## TaVSi2As2 [P4mm]
PBEsol+DMFT results
largest lasting moment of a d shell in the paramagnet: 0.125 μB
largest instantaneous moment of a d shell: 1.799 μB

## Fe3 Ga2, (10-11) film, slab thickness of about 8 Å
PBEsol+DMFT results
largest lasting moment of a d shell in the paramagnet: 2.078 μB
largest instantaneous moment of a d shell: 2.470 μB

## F2 Mg1 Mn2 O8 P2 [P-1], neutral vacant Mn site (site 2 of 2), cell size N_atoms = 30
PBEsol+DMFT results
largest lasting moment of a d shell in the paramagnet: 3.907 μB
largest instantaneous moment of a d shell: 3.997 μB

## Fe1 Ge1 Y1 [I4/mmm], substitutional Sn impurity at the Ge site, substitution level 1/10
PBEsol+DMFT results
largest lasting moment of a d shell in the paramagnet: 0.469 μB
largest instantaneous moment of a d shell: 1.815 μB

## YMnCrSi2 [I-4m2], neutral Cr vacancy, 25-atom cell
PBEsol+DMFT results
largest lasting moment of a d shell in the paramagnet: 2.770 μB
largest instantaneous moment of a d shell: 3.133 μB

## Nb1 Se7 Te1 W3 [P3m1], neutral vacant W site (site 2 of 3), cell size N_atoms = 48
PBEsol+DMFT results
largest lasting moment of a d shell in the paramagnet: 0.250 μB
largest instantaneous moment of a d shell: 1.711 μB

## Co1 Cu1 Pd1 Pt1 [P4mm], substitutional Li impurity at the Cu site, substitution level 1/8
PBEsol+DMFT results
largest lasting moment of a d shell in the paramagnet: 1.813 μB
largest instantaneous moment of a d shell: 1.974 μB

## Pd2 Pt9 Ti1 [P4/mmm]
PBEsol+DMFT results
largest lasting moment of a d shell in the paramagnet: 0.060 μB
largest instantaneous moment of a d shell: 1.540 μB

## rock-salt CrN [Fm-3m], substitutional As impurity at the Cr site, substitution level 1/16
PBEsol+DMFT results
remark: not the ground state
largest lasting moment of a d shell in the paramagnet: 2.877 μB
largest instantaneous moment of a d shell: 3.105 μB

## S5 Se3 V1 W3 [Pm], neutral vacant W site (site 3 of 3), cell size N_atoms = 24
PBEsol+DMFT results
largest lasting moment of a d shell in the paramagnet: 0.316 μB
largest instantaneous moment of a d shell: 1.814 μB

## Co1 Hf1 Ni1 Zr1(110) surface [Amm2], thickness t = 3.8 Å
PBEsol+DMFT results
largest lasting moment of a d shell in the paramagnet: 0.082 μB
largest instantaneous moment of a d shell: 1.429 μB
mass enhancement of the quasiparticles: 1.097

## Co2 Hf1 P2(11-20) surface [P-3m1], thickness t = 12.7 Å
PBEsol+DMFT results
largest lasting moment of a d shell in the paramagnet: 0.418 μB
largest instantaneous moment of a d shell: 1.444 μB
mass enhancement of the quasiparticles: 1.359